Calculated properties

We ran DFT-r2SCAN on a Ga dangling bond (backed by two As and one O) with added SH near the interface of Al2O3 on Ga-terminated GaAs(001) (0.7 Å into the GaAs from interface 1, its upper cation-terminated (001) face against Al2O3) (remark: one site in one model; the passivant also bonds to other atoms; this method missed its lab check) and found that its sulfur-hydrogen bond length, charge state 0 is 1.340 angstrom, its harmonic S-H stretch wavenumber, charge state 0 is 2676 cm⁻¹, its fundamental S-H stretch frequency (anharmonic), charge state 0 is 2573 cm⁻¹, its harmonic vibrational frequency of the S-D stretch, charge 0 is 1922 cm⁻¹ and its S-D stretch frequency including anharmonicity, defect charge 0 is 1868 cm⁻¹.

We ran DFT-r2SCAN on a SH-treated Ga dangling bond (N3 back-bonded) near the SiO2/Al0.25Ga0.75N interface on the polar faces (0.6 Å from interface 1 on the Al0.25Ga0.75N side, metal-face Al0.25Ga0.75N(0001) in contact with SiO2) (remark: one site in one model; the passivant also bonds to other atoms; its depth differs with its charge; this method missed its lab check) and found that its sulfur-hydrogen bond length, charge state 0 is 1.361 angstrom, its harmonic S-H stretch wavenumber, charge state 0 is 2412 cm⁻¹, its fundamental S-H stretch frequency (anharmonic), charge state 0 is 2228 cm⁻¹, its harmonic vibrational frequency of the S-D stretch, charge 0 is 1732 cm⁻¹ and its S-D stretch frequency including anharmonicity, defect charge 0 is 1639 cm⁻¹.